First-principles data

At the r²SCAN+rVV10 level, an adatom of Cl on the S face on free-standing monolayer WSSe (Janus 2H) (remark: such values missed their lab check) shows a transition level above valence band (+1/0) of 0.18 eV, a transition level below conduction band (+1/0) of 1.67 eV, a transition level relative to the vacuum level (+1/0) of -5.48 eV, a transition level above valence band (0/-1) of 1.16 eV, a transition level below conduction band (0/-1) of 0.69 eV and a transition level relative to the vacuum level (0/-1) of -4.51 eV.
According to TASK on r²SCAN+rVV10 geometries, Te-site-doped 2H-MoTe2 (P63/mmc) with an atomic ratio As/(Te + As) of 1% (2.6×10²⁰ cm⁻³) (bulk layered crystal, periodic array of neutral dopants, at the undoped r2SCAN+rVV10 lattice, no spin-orbit coupling) (remark: not checked against measurements) has a shift on doping of the lowest level into which the valence band edge splits (minority spin) of -0.190 eV, a spectral weight of the lowest level into which the valence band edge splits (minority spin) of 9 %, a shift on doping of the second-lowest level into which the valence band edge splits (minority spin) of 0.073 eV and a spectral weight of the second-lowest level into which the valence band edge splits (minority spin) of 83 %.
According to HISS, Al replacing In near the interface of an amorphous Al2O3 layer on amorphous In3GaZn2O8 (2.3 Å into the amorphous In3GaZn2O8 from interface 1) (remark: one site in one model; a metastable level in HSE06; involves a charge at which the stack's own anions bond to each other; the same calculation in HSE06 missed its lab check) has a transition level above valence band of amorphous In3GaZn2O8 (+2/+1) of 1.73 eV.
At the harmonic transition-state theory on rev-vdW-DF2 level, the surface reaction Al(CH3)2(ads) + RhCl(CO)2(ads) → Al(CH3)2Cl(ads) + Rh(CO)2(ads) on Rh(100) (remark: this method missed its lab check on barriers) shows a log10 of the forward rate constant in s⁻¹ (200 °C, per site at unit coverages) of 7.8, a log10 of the forward rate constant in s⁻¹ (300 °C, per site at unit coverages) of 8.5, a log10 of the forward rate constant in s⁻¹ (400 °C, per site at unit coverages) of 8.9 and a log10 of the backward rate constant in s⁻¹ (300 °C, per site at unit coverages) of 6.9.
According to r²SCAN+rVV10, one triplet O2 molecule in vitreous HfAl2O5 (at one cell's bottleneck, in a ring of 4 Al, 1 Hf and 5 O atoms, centred 1.74 Å from the nearest atom of the undisturbed glass, closest contact O to O 2.27 Å, at the transition state) (remark: a learned potential made the glass; the search can miss sites where the gas takes an electron or reacts; for the intact gas, which may also react with the glass) has a harmonic wavenumber of the guest with the glass held still (highest mode) of 1390 cm-1, a harmonic wavenumber of the guest with the glass held still (2nd highest mode) of 420 cm-1, a harmonic wavenumber of the guest with the glass held still (3rd highest mode) of 340 cm-1, a harmonic wavenumber of the guest with the glass held still (4th highest mode) of 310 cm-1 and a harmonic wavenumber of the guest with the glass held still (5th highest mode) of 230 cm-1.
According to r²SCAN+rVV10, interstitial aluminum in hexagonal molybdenum ditelluride has a distance from the Al atom to its nearest neighbour, Mo (charge -1) of 2.40 Å.
According to PBEsol, an ordered substitutional alloy with Pd occupying 1/16 of the Cu sites in copper (Fm-3m, cubic) (neutral Cu15Pd cell of symmetry Im-3m, in tension along [110], other stresses relaxed) has a true tensile stress (at 1% tensile strain) of 1.49 GPa, a true tensile stress (at 2.5% tensile strain) of 3.26 GPa, a true tensile stress (at 5% tensile strain) of 5.02 GPa, a true tensile stress (at 6.2% tensile strain) of 5.42 GPa, a true tensile stress (at 7.5% tensile strain) of 5.57 GPa and a true tensile stress (at 8.8% tensile strain) of 5.43 GPa.
According to HSE06, Si on Al's site next to a vacancy of Al in rhombohedral LaAlO3 (R-3c) (in its lowest form at each charge) (remark: rough, as the host's stress is far from linear; not checked against measurements) has a change in formation energy at a hydrostatic volume change of -1.5% (charge -2, Fermi level at the valence band top) of 65 meV, a change in formation energy at a hydrostatic volume change of +1.5% (charge -2, Fermi level at the valence band top) of -80 meV, a change in formation energy at +2% biaxial strain in the (001) plane (charge -2, Fermi level at the valence band top) of -414 meV, a change in formation energy at -1% strain under uniaxial stress along [100] in the most favourable orientation (charge -2, Fermi level at the valence band top) of -157 meV and a change in formation energy at +1% strain under uniaxial stress along [100] in the most favourable orientation (charge -2, Fermi level at the valence band top) of -92 meV.
According to TASK on r²SCAN geometries, GaAs (F-43m) with F on 3.12% of the As sites (6.9×10²⁰ cm⁻³) (periodic array of neutral dopants, at the undoped r2SCAN lattice, site symmetry mm2, no spin-orbit coupling) (remark: not checked against measurements; one dopant per cell can't show mixed charge states) has a number of free carriers per dopant in the host's bands of 0.00.
At the rev-vdW-DF2 level, the elementary step SiH3N(CH3)2* → SiH2N(CH3)2* + H* on the Cp-precovered (4.0 per nm²) Si-terminated CoSi2(111) surface (1.49 nm² cell) (remark: this method missed its lab check on clean surfaces' barriers; the layer has a lower arrangement that the search missed; the saddle has no imaginary mode on a rigid slab; the layer rearranges into a higher form than its reference, and a lower one may exist) shows an energy of the transition state relative to the gas-phase reactant of 0.65 eV.
According to r2SCAN, H_i close to the Ge(001)–HfO2 boundary (5.3 Å into the Ge from interface 2, the lower (001) face of Ge against HfO2, bonded to 2 Ge at charge +1, bonded to 1 Ge at charge -1, Fermi level at the VBM of Ge, against H2 molecules) (remark: one site in one model; not checked against measurements) has a formation energy (charge 0) of 1.57 eV and a formation energy (charge -1) of 1.69 eV.
According to r²SCAN on HSE06 geometries, a complex of an yttrium substitutional on germanium and a fluorine substitutional on oxygen in α-quartz germanium dioxide (P3_121, trigonal) (charge +1, spin 1/2, about C1 symmetry, nucleus: Y with 5 O at 2.00 to 2.76 Å and 1 F at 2.19 Å, part of the defect, 2.63 Å from the atom with the most spin) (remark: the isotropic part lacks core polarization) has an isotropic ⁸⁹Y hyperfine coupling a of 3.34 MHz and an axial ⁸⁹Y hyperfine coupling b (A∥ = a + 2b) of 0.10 MHz.